Calculated properties

Crystal, Space group, Functional, Shear modulus [GPa], Elastic modulus (E) [GPa]
Y5Rh2Te2, Cmce, r²SCAN+rVV10, 27, 73
WRu2Ir, P4/mmm, r2SCAN, 198, 501
spinel cobalt ferrite, -, r²SCAN+U, 71, 190
Ni5Zn3Ga2, C2/m, r2SCAN, 38, 106
ordered Hf₀.₅Zr₀.₅O₂, "P2₁, no. 4", r2SCAN, 112, 287
NiCoO₂, "C2/m, no. 12", r2SCAN, 90, 234
Mg₂Al₂Te₂SeS₂, "P3̄m1, no. 164", r²SCAN+rVV10, 21, 54
Ti₄Ge₃, "I4̄3d, no. 220", r2SCAN, 78, 196
LiY2I3, I4/mmm, r2SCAN, 15, 35
ordered Ga₀.₂₅Al₀.₇₅GeAsO₆, "Cmm2, no. 35", r²SCAN+rVV10, 153, 381
Ti7Pt2C6, P-3m1, r2SCAN, 133, 336
WO₃ (tungsten(VI) oxide), "R3c, no. 161", r²SCAN+U, 31, 75
Nb₇Ru₆B₈, "P6/m, no. 175", r2SCAN, 170, 426
IrAlSi, "Cmce, no. 64", r2SCAN, 114, 281
SrPb₂TeSe₂, "P3̄m1, no. 164", r²SCAN+rVV10, 28, 70
Rh3Ir, P63/mmc, r2SCAN, 116, 309
IrPd4Pt19Cu8, Cmmm, r2SCAN, 86, 230
Be₄BPS₄, "R3m, no. 160", r2SCAN, 83, 198
Ba4Mn3Po(PO4)8, C2/m, r²SCAN+U, 42, 104
Y₈Rh₃Pt₂₁, "Fm3̄m, no. 225", r2SCAN, 77, 203
Cu₂Zr₇O₁₆, "Fddd, no. 70", r2SCAN, 35, 99
CuIn₃V₄O₁₆, "P2/m, no. 10", r²SCAN+U, 48, 121
GdZr7O15F, P1, r2SCAN, 95, 243
Pt3GaSi5, P-1, r2SCAN, 39, 107
ordered MgTe₀.₇₅Se₀.₂₅, "P4̄m2, no. 115", r²SCAN+rVV10, 14, 37
FePd₃, "I4/mmm, no. 139", r2SCAN, 62, 166
Lu₅Co₄Ge₁₀, "P4/mbm, no. 127", r2SCAN, 63, 161
Cu₇Se₄, "I4₁, no. 80", r2SCAN, 19, 50
YSiBO₅, "P3₁21, no. 152", r2SCAN, 54, 146
RhCu₉Al₈, "P2/c, no. 13", r2SCAN, 61, 161
TiVO₄, "C2/m, no. 12", r²SCAN+U+rVV10, 68, 181
Sc₆WN₈, "Fm3̄m, no. 225", r2SCAN, 150, 359